Calculated properties

| formula | symmetry | system | measured | theory | remark | result |
|---|---|---|---|---|---|---|
| BeCN2 | I-42d | Sb substituting for Be, 1 in 12 | - | r2SCAN | - | lattice parameter along the a axis 8.021 angstrom; c-axis lattice parameter 5.021 angstrom; ⟨d_NN⟩ (dopant site, 4-fold coordination) 2.379 angstrom; volume change per atom 7.149 % |
| Ir3PtGe4 | Pm | As substituting for Ge (next to 4 Ir and 2 Pt), 1 in 16 | - | r²SCAN+SOC | - | electronic DOS in a window of about ±0.4 eV centered on the Fermi energy 0.309 states/eV per atom |
| C14 HfFe2 | P63/mmc | - | - | MACE-MPA-0 (machine-learned potential) | - | ΔH_f -0.33 eV per atom |
| monoclinic Hf₃Cd₂HgGa₆ | C2/m | - | - | r2SCAN | - | electronic DOS in a window of about ±0.4 eV centered on the Fermi energy 0.302 states/eV per atom; mixing enthalpy with respect to P4/mmm HfHgGa₂ and P4/mmm HfCdGa₂ -0.325 meV/atom |
| orthorhombic MgScTiS₄ | Imma | neutral V_Mg defect, 28-atom simulation cell, with respect to the elemental phases | - | r2SCAN | - | ΔE_f 2.33 eV |
| monoclinic ordered Cd₀.₈Hg₀.₂O (100) surface | C2/m | slab thickness = 4.8 Å | - | HSE06 | - | calculated E_gap 1.10 eV |
| Cs2SiF6 | Fm-3m | Al substituting for Si, 1 in 4 | - | r2SCAN | - | lattice parameter along the a axis 8.905 angstrom; ⟨d_NN⟩ (dopant site, 6-fold coordination) 1.798 angstrom; volume change per atom 0.680 % |
| trigonal Ho₂O₃ (0001) surface | P3̄m1 | slab thickness = 11.5 Å | bulk Ho2O3 (Ia-3): band gap = 5.3 eV | HSE06 | not the ground state | calculated E_gap 5.25 eV |